Calculated properties

Compound & Symmetry & Case & Functional & Remark & Result \\
\hline
TaIrSi & Pnma, no. 62 & niobium replacing tantalum (NbTa), site fraction 1/8 & optPBE-vdW & doubtful: it includes the strain energy of another functional's geometry & ΔE$_{sub}$ -0.22 eV \\
K$_{2}$NaNbSe$_{4}$ & I$\bar{4}$2m, no. 121 & (100) surface plane, 12.0-Å-thick slab & MS2 & - & VBM depth below vacuum 5.76 eV \\
Co3Pt2Pd2Ni & P-4m2 & Al substituting for Co (site 3 of 3), 1 in 12 & DFT-PBEsol & - & ΔE$_{sub}$ -2.17 eV \\
Sr$_{2}$PdAg & Fm$\bar{3}$m, no. 225 & - & DFT-PBEsol & - & E$_{form}$ -0.36 eV atom⁻¹ \\
Y$_{5}$Zr$_{3}$N$_{8}$ & R$\bar{3}$m, no. 166 & neutral vacant nitrogen site (VN) (next to 3 Y and 3 Zr), cell size N$_{atoms}$ = 32 & DFT-r2SCAN & - & mean outward NN displacement Δr around the defect 0.063 Å; maximum host-atom displacement Δr$_{max}$ 0.082 Å \\
K$_{5}$PtAuO$_{2}$ & P4/mmm, no. 123 & neutral vacant potassium site (VK) (14-fold site), 36-atom host supercell, chemical potentials taken from the elemental phases & mBEEF & doubtful: it includes the strain energy of another functional's geometry & ΔE$_{f}$ 0.95 eV \\
InAl$_{4}$AsPSb$_{3}$ & Cm, no. 8 & - & DFT-HSE06 & - & E$_{form}$ -0.37 eV atom⁻¹ \\
ZrNiCuSi$_{2}$ & I$\bar{4}$m2, no. 119 & (100) surface plane, 5.6-Å-thick slab & SCAN+rVV10 & doubtful: it includes the strain energy of another functional's geometry & specific surface energy 2.50 J/m^2 \\
MgYbGa4 & P-6m2 & (11-20) surface, 10.9 Å film & DFT-PBEsol & - & mean density of states in a window of roughly ±0.2 eV centred on E$_{F}$ 0.702 states/eV per atom \\
ikunolite (Bi4S3) & R-3m & neutral Bi vacancy (6-fold site), 28-atom cell & rVV10 & - & mean density of states in a window of roughly ±0.4 eV centred on E$_{F}$ 0.330 states/eV per atom \\
ScPdGa4 & P21/m & Cd substituting for Ga (10-fold site), 1 in 16 & OFR2 & - & mean density of states in a window of roughly ±0.4 eV centred on E$_{F}$ 0.318 states/eV per atom \\
BiSb$_{3}$Se$_{4}$Te$_{2}$ & Cm, no. 8 & two-dimensional structure, 3 layers thick & rev-vdW-DF2 & - & conduction band minimum below the vacuum level 5.04 eV \\
Sr2GeNAs & P21/m & (010) surface, 5.9 Å film & DFT-PBEsol & - & theoretical bandgap energy 0.54 eV \\
WRu$_{4}$Al$_{3}$ & I4/mmm, no. 139 & - & MACE-MPA-0 (machine-learned potential) & - & Voigt–Reuss–Hill shear modulus 135.8 GPa; Young's modulus (Voigt–Reuss–Hill average) 348.2 GPa; stiffness matrix element C11 467.9 GPa; stiffness matrix element C12 179.3 GPa; stiffness matrix element C13 166.9 GPa; stiffness matrix element C33 435.6 GPa \\
AgCuAl$_{2}$Te$_{4}$ & I$\bar{4}$2m, no. 121 & - & DFT-HSE06 & - & theoretical largest energy gap near the Fermi level 1.450 eV; theoretical E$_{LUMO}$ − E$_{HOMO}$ 1.450 eV \\
SiBi$_{4}$Se$_{7}$ & P$\bar{3}$m1, no. 164 & germanium replacing bismuth (GeBi) (site 1 of 2), site fraction 1/12 & r2SCAN+rVV10 & - & lattice constant a 4.077 Å; length of lattice vector c 22.75 Å; ⟨d$_{NN}$⟩ (dopant site, 6-fold coordination) 2.908 Å; relative variation of the volume per atom -0.541 % \\
HfTiNb$_{2}$Co$_{2}$Si$_{4}$ & Cm, no. 8 & - & PET-OMat-S (machine-learned potential) & - & Voigt–Reuss–Hill shear modulus 92.54 GPa; Young's modulus (Voigt–Reuss–Hill average) 237.0 GPa; highest phonon frequency at q = 0 for the cell used in the calculation 460.2 cm-1; mixing enthalpy with respect to C2/m HfNbCoSi$_{2}$ and C2/m TiNbCoSi$_{2}$ 4.754 meV per atom; ν$_{H}$ 0.280; polycrystalline P-wave velocity 6.423 km s⁻¹ \\
W$_{5}$Mo$_{7}$ & P2/m, no. 10 & - & optB88-vdW & - & mean density of states in a window of roughly ±0.4 eV centred on E$_{F}$ 0.601 states/eV per atom \\
Hf$_{5}$ZrFe$_{8}$In$_{2}$ & C2/m, no. 12 & - & PET-OMat-S (machine-learned potential) & - & E$_{form}$ -0.19 eV atom⁻¹ \\
Cs2NaTiBr6 & Fm-3m & (110) surface, 11.5 Å film & DFT (LDA) & - & theoretical bandgap energy 0.00 eV \\
Sr$_{2}$CaAg$_{3}$ & P$\bar{3}$m1, no. 164 & (10$\bar{1}$0) surface plane, 9.3-Å-thick slab & DFT (LDA) & - & theoretical bandgap energy 0.00 eV \\
MgPd$_{5}$Ag$_{4}$ & P4/mmm, no. 123 & - & PET-OMat-S (machine-learned potential) & - & average volume per atom 16.4 Å³/atom \\
InGa$_{3}$N$_{2}$Sb$_{2}$ & C2, no. 5 & zinc replacing indium (ZnIn), site fraction 1/4 & PET-MAD-S 1.6 (machine-learned potential) & - & ΔE$_{sub}$ -0.05 eV \\
TaV5W4 & P4/mmm & - & DFT-r2SCAN & - & lattice constant a 3.077 Å; length of lattice vector c 15.49 Å; density 13.26 g/cm^3; average nearest-neighbor distance 2.655 Å; minimum nearest-neighbour distance 2.634 Å \\